{"formula": "OH-terminated α-cristobalite SiO2(101) bearing 4.9 single Si–OH groups per square nanometer", "case": "C atom (in a molecule with no bond to the surface; bonded to 3 H and O; one of 3 alike) of intact adsorbed B(OMe)3, adsorbate coverage of 0.61 per nm²", "xc": "HSE06 ΔSCF on r²SCAN+rVV10 geometries", "remark": "its lab check passed, but had no case like this", "core-level C 1s binding energy (from the vacuum level of the adsorbate-free surface, calibrated to one measured line) [eV]": 292.44}
{"formula": "interstitial Cu near the interface of SiO2 on Si(001) (model 2)", "case": "2.7 Å into the Si from interface 1, bonded to 1 O + 6 Si at charge +1, bonded to 1 O + 1 Si at charge -1", "xc": "TASK", "remark": "one site in one model; shallow levels aren't counted; includes a wider rearrangement of the stack; its depth differs with its charge", "stable charge with the Fermi level at the VBM of Si [e]": 1, "stable charge with the Fermi level at the CBM of Si [e]": -1}